Computed values

Compound; Space group; Theory; Formation energy [eV per atom]
orthorhombic B2InSb3; Imm2, #44; r²SCAN; 0.31